Computed values

SnGeO<sub>4</sub> in No. 65 by r2SCAN+rVV10 -> modulus of rigidity 118 GPa, elastic modulus 303 GPa
K<sub>3</sub>Na<sub>3</sub>Ni<sub>4</sub>O<sub>8</sub> in No. 1 by r2SCAN+U (remark: the magnetic order is undecided) -> lowest energy among non-FM spin configurations, referenced to FM 0.0 meV per magnetic atom
Cu<sub>3</sub>TaTe<sub>4</sub> in No. 215, temperature: 300 by Boltzmann equation in PET-MAD, on a structure that the potential relaxed and DFT didn't -> directionally averaged lattice contribution to the thermal conductivity at room temperature (MLFF + BTE) 5.78 W/mK, lattice thermal conductivity (LTC) along the highest-LTC direction, MLFF-based BTE, 300 K 5.78 W/mK, lowest principal lattice thermal conductivity (LTC) at room temperature from a phonon BTE calculation with a machine learning potential (MLP) 5.78 W/mK, κ<sub>ph</sub> anisotropy ratio (max/min, 300 K, MLFF + BTE) 1.00, Tr(κ<sub>L</sub>)/3 of the isotope-pure crystal at room temperature from the phonon Boltzmann equation with an ML interatomic potential 5.86 W/mK, average phonon linewidth-to-frequency ratio at room temperature from the Boltzmann transport equation with a machine-learned interatomic potential 1.37 %
CaIrH3 in Cmcm by DFT (r2SCAN) -> magnetic moment 0.00 μ_B/atom
1T-SnSe<sub>2</sub> in No. 164 by hybrid DFT (HSE06) -> calculated band-gap energy 1.30 eV; vs experimental value: band gap = 1.03 eV (n-type)
CaPrNiAlO6 in R3 by DFT (r2SCAN) -> K<sub>0</sub> 198 GPa
FeTi<sub>3</sub>Nb<sub>2</sub>O<sub>12</sub> in No. 65 by r2SCAN+U -> density 4.85 g/cm³, ΔE vs. competing phases 34 meV/atom
CaSi<sub>2</sub> in No. 141 by DFT (r2SCAN) -> magnetic moment 0.00 μ_B/atom